Computed values

With SevenNet-0 (machine-learned potential), we obtain for a sheet of AlBN2 (remark: doubtful: the cell and its end members may not have kept one structure) a ΔE_mix vs. isostructural 2D BN and 2D AlN of 265.6 meV atom⁻¹.